Calculated properties

Within r2SCAN+rVV10, the ligand transfer F* + BBr3 → Br* + BFBr2, which hands Br to a top Si atom (originally bonded to 3 O and 1 F) on amorphous SiO₂ with 4.1 F/nm² (1.45 nm² surface cell) (remark: this method missed its lab check on barriers; one patch of a glass that a learned potential made; the surface is metastable, as it has a lower form) is found to have an intrinsic activation energy (relative to the adsorbed reactant) of 1.58 eV, a transition state energy with respect to the separated reactants of 1.07 eV, a reverse activation energy from the adsorbed products of 1.50 eV and an overall barrier including desorption (largest rise from any state to a later one) of 1.58 eV.